V3AuCu (space group I4mm) was studied in DFT-PBEsol, where its resistivity times mean free path, ρλ (in the basal plane) equals 9.170 10⁻¹⁶ Ω m², its Poisson's ratio (Hill average) equals 0.350, its longitudinal speed of sound in a polycrystal equals 5.262 km/s, its transverse speed of sound in a polycrystal equals 2.526 km/s and its elastic Debye temperature equals 356.0 K.